Calculated properties

Within PET-OMAD-S (machine-learned potential), a neutral Sn_Si center (site 3 of 6) in Ge2Si3Sn (Pm, no. 6) (vs. pure elements, 24 atoms/cell) is found to have a formation energy E_f of 0.25 eV.
A P_S center (site 7 of 9) in Hf3S9SeZr2 (P3m1, no. 156) (1 out of 27) was studied in SCAN+rVV10, where its total spin moment ms of the cell equals 0.998 μB and its maximum local spin moment equals 0.268 μB.
The (0 1 0) surface plane of Ca5MgS6 (C2/m, no. 12) (t_film = 17.7 Å) was studied in GGA-PBEsol, where its ionisation energy equals 4.36 eV.
BGa2Ti2Y2 (C2/m, no. 12) was studied in LDA (remark: doubtful: it includes the strain energy of another functional's geometry), where its heat of formation equals -0.32 eV/atom.
Within GGA-PBEsol, the (110) surface of Ta2Sn (I4/mmm) (10.0 Å film) is found to have a WF of 4.55 eV.
Pb4O2SBr2 (C2/m) was studied in rVV10, where its electron effective mass equals 0.25 m_e.
Cu substituting for V in wolframite-type InVO4 (P2/c) (1 in 4) was studied in PBEsol+DMFT, where its maximum PM-phase persistent d-shell moment equals 0.000 μB and its highest instantaneous on-site magnetic moment of the d electrons equals 1.454 μB.
Within r²SCAN, the (1 1 0) surface plane of HfMgPtZn (F-43m, no. 216) (t_film = 6.8 Å) is found to have a WF of 4.11 eV.
Co2Se3Ti (P21/m, no. 11) was studied in r²SCAN, where its average DOS within approximately ±0.4 eV of the Fermi level equals 0.397 states/eV per atom, its degree of spin polarisation around EF equals -69.44 % and its maximum local spin moment equals 1.859 μB.
Mo2Ti (Fd-3m, no. 227) was studied in HSE06, where its average DOS within approximately ±0.4 eV of the Fermi level equals 0.429 states/eV per atom.
Within GGA-PBEsol, the (110) surface of ScPdAg (I4mm) (9.7 Å film) is found to have a WF of 3.95 eV.
CsFeH6MgRb (P3m1, no. 156) was studied in SG4 (remark: doubtful), where its harmonic mean of the directional hole effective masses equals 8.746 m_e.